Within BEEF-vdW, a Ni dopant on a Nb site (Ni$_{\mathrm{Nb}}$) in M-yttrium niobate (1 out of 4) (remark: doubtful: it includes the strain energy of another functional's geometry) is found to have a substitution energy of 10.43 eV.
Within r²SCAN, an As dopant on a Si site (As$_{\mathrm{Si}}$) (site 3 of 5) in Si$_{5}$C [P2/m, #10] (1 out of 20) is found to have a substitution energy of -0.18 eV.
ThCr2Si2-type BaRu$_{2}$As$_{2}$ was studied in r2SCAN+rVV10, where its electronic density of states near the Fermi level (within about 0.2 eV) equals 0.344 states/eV per atom.
Within r²SCAN, a neutral Sn vacancy defect (Vac$_{\mathrm{Sn}}$) (site 1 of 3) in Sn$_{3}$Si$_{13}$ [Cm, #8] (Si-rich case, periodic cell with 32 atoms) (remark: doubtful) is found to have an E$_{f}$ of 3.02 eV.
A neutral Si vacancy defect (Vac$_{\mathrm{Si}}$) (site 3 of 7) in Sn$_{8}$Si$_{7}$C [P1, #1] (pure-element reservoirs, 32-atom supercell) was studied in rSCAN (remark: doubtful: it includes the strain energy of another functional's geometry), where its E$_{f}$ equals 0.22 eV.
Within r²SCAN, a Hg dopant on an Ag site (Hg$_{\mathrm{Ag}}$) (14-fold site) in Mg$_{4}$Au$_{2}$Ag$_{3}$ [P-3m1, #164] (1 out of 12) is found to have a unit-cell parameter a of 4.621 angstrom, a c-axis length of 8.702 angstrom, a mean distance between the dopant and its 14 nearest neighbours of 3.107 angstrom and a ΔV/V (per-atom volumes) of 0.802 %.
Within r²SCAN, LaBi$_{2}$Sc$_{3}$O$_{9}$ [Cm, #8] is found to have an effective mass of electrons of 1.00 m0.
Nb$_{5}$V$_{2}$CN$_{6}$ [P3m1, #156] was studied in mBEEF, where its electronic density of states near the Fermi level (within about 0.4 eV) equals 0.301 states/eV per atom.